compound  system  theory  remark  result
hydroxylated monoclinic HfO2(-111), with 2.3 terminal OH and 2.3 bridging OH per nm²  surface O atom (bonded to 4 Hf; 2.8 Å below the surface's top heavy atom; one of 6 alike)  PBEsol ΔSCF on r2SCAN+rVV10 geometries  its lab check passed, but had no case like this  core-level O 1s binding energy (from the vacuum level, calibrated to one measured line) 535.64 eV; core-level O 1s binding-energy shift (relative to the substrate's own line) 0.30 eV
amorphous Al2O3 with 7.2 OH per nm²  surface O atom (bonded to H and 2 Al; donating an H bond to O; 2.5 Å below the adsorbate-free surface's top heavy atom) beside intact adsorbed SiCl4, coverage 0.90 per nm²  HSE06 ΔSCF on r2SCAN+rVV10 geometries  its lab check passed, but had no case like this; one small patch, and a learned potential made the glass; the surface is metastable, as it has a lower form; a bond of the surface opens  core-level O 1s binding energy (from the vacuum level of the adsorbate-free surface, calibrated to one measured line) 538.10 eV; core-level O 1s binding-energy shift (relative to the substrate's own line) 2.11 eV
SiO2(101) (α-cristobalite, OSiMe3: 2.4 nm⁻², OH: 2.4 nm⁻²)  surface O atom (bonded to Si, and to Hf of the adsorbate; 3.3 Å below the adsorbate-free surface's top heavy atom) beside the adsorbed product of the step O-H* + HfCl4 → O-HfCl3* + HCl, coverage 0.61 per nm²  r2SCAN ΔSCF on r2SCAN+rVV10 geometries  its lab check passed, but had no case like this; one of several forms of this termination; the product may have lower forms  core-level O 1s binding energy (from the vacuum level of the adsorbate-free surface, calibrated to one measured line) 536.84 eV; core-level O 1s binding-energy shift (relative to the substrate's own line) -0.43 eV; initial-state part of the O 1s shift (relative to the substrate's own line) 0.32 eV; final-state (screening) part of the O 1s shift (relative to the substrate's own line) -0.75 eV
amorphous InGaZnO4 with 6.9 OH groups/nm²  surface O atom (bonded to 2 Zn, and to Si of the adsorbate; 1.1 Å below the adsorbate-free surface's top heavy atom) beside intact adsorbed SiHCl3, coverage 0.86 per nm²  r2SCAN ΔSCF on r2SCAN+rVV10 geometries  its lab check passed, but had no case like this; one small patch, and a learned potential made the glass; the surface is metastable, as it has a lower form; at best metastable, as a reacted form is lower; a bond of the surface opens  core-level O 1s binding energy (from the vacuum level of the adsorbate-free surface, calibrated to one measured line) 535.66 eV; core-level O 1s binding-energy shift (relative to the substrate's own line) 1.11 eV; initial-state part of the O 1s shift (relative to the substrate's own line) 0.33 eV; final-state (screening) part of the O 1s shift (relative to the substrate's own line) 0.78 eV
GaN(0001), with OH on three in four of the top Ga atoms and H2O on the rest  surface O atom (bonded to H and Ga, and to Hf of the adsorbate; donating an H bond to O; level with the adsorbate-free surface's top heavy atom; one of 3 alike) beside the adsorbed product of the step O-H* + HfCl4 → O-HfCl3* + HCl, coverage 0.95 per nm²  HSE06 ΔSCF on r2SCAN+rVV10 geometries  its lab check passed, but had no case like this; the slab has an unscreened polarization field; the surface is metastable, as it has a lower form; the slab's own field lowers the top's lines by roughly 0.2 eV against the substrate's; the product may have lower forms  core-level O 1s binding energy (from the vacuum level of the adsorbate-free surface, calibrated to one measured line) 536.82 eV
Ru(0001), with a quarter layer of O in hcp hollows (2×2)  surface O atom (bonded to 3 Ru, and to Hf of the adsorbate; 0.1 Å above the adsorbate-free surface's top heavy atom) beside intact adsorbed HfF4, coverage 0.99 per nm²  PBEsol ΔSCF on r2SCAN+rVV10 geometries  its lab check passed, but had no case like this  core-level O 1s binding energy (from the Fermi level, calibrated to one measured line) 530.80 eV